DFT results

Task: estimate the r2SCAN+U and HSE06 result for NiRhNbO6 (P42nm).
Answer: highest longitudinal-optic (LO) polar mode frequency 798 cm-1

Task: estimate the r2SCAN result for MgHgSi2P4 (I-4).
Answer: highest longitudinal-optic (LO) polar mode frequency 507 cm-1

Task: estimate the r2SCAN result for Sr3AgBiO6 (R-3c).
Answer: highest longitudinal-optic (LO) polar mode frequency 573 cm-1

Task: estimate the r2SCAN result for HfPN3 (C2/c).
Answer: highest longitudinal-optic (LO) polar mode frequency 1162 cm-1

Task: estimate the r2SCAN+U and HSE06 result for PbMn(SO4)2 (P43212).
Answer: highest longitudinal-optic (LO) polar mode frequency 1221 cm-1

Task: estimate the r2SCAN result for Sr2YAg5S6 (C2/m).
Answer: highest longitudinal-optic (LO) polar mode frequency 341 cm-1

Q: What does r2SCAN and r2SCAN+rVV10 give for SrCa2Bi2 (P-3m1)?
A: The highest longitudinal-optic (LO) polar mode frequency is 188 cm-1.

Task: estimate the r2SCAN and HSE06 result for Sr2YCu2AlO7 (Ima2).
Answer: highest longitudinal-optic (LO) polar mode frequency 875 cm-1

Task: estimate the r2SCAN result for PdP2 (C2/c).
Answer: highest longitudinal-optic (LO) polar mode frequency 436 cm-1

Task: estimate the r2SCAN and r2SCAN+rVV10 result for P-Cu2WS4.
Answer: highest longitudinal-optic (LO) polar mode frequency 456 cm-1

Task: estimate the r2SCAN and HSE06 result for LaAg2O4 (C2/c).
Answer: highest longitudinal-optic (LO) polar mode frequency 608 cm-1

Q: What does r2SCAN and PBEsol+U give for BiRuO4 (Pc)?
A: The highest longitudinal-optic (LO) polar mode frequency is 709 cm-1.